Computed values

Task: estimate the r²SCAN + T-matrix and Boltzmann transport result for Li at an interstitial site in beta-silicon nitride (charge state +1, free-carrier scattering neglected, defect concentration 1 × 10²⁰ cm⁻³, directionally averaged) (remark: this method missed its lab check on dopants that give free carriers; the defect's scattering is probably a little low; this method makes the pure crystal's conductivity far too high; rough, as an atom is too loosely held to be harmonic).
Answer: added lattice thermal resistivity Δ(1/κL) at room temperature 0.90 m K/kW